{"formula": "HfMg2Zn3", "sg": "P4/mmm, No. 123", "xc": "r2SCAN+SOC", "electronic DOS in a window of about ±0.2 eV centered on the Fermi energy [states/eV per atom]": 0.359}
{"formula": "Cs2F5Mo", "sg": "P4/mmm, No. 123", "case": "-1.5% biaxial strain in the (001) plane", "xc": "r2SCAN+D3(BJ)-ATM", "remark": "not the ground state", "volume per atom [A^3/atom]": 22}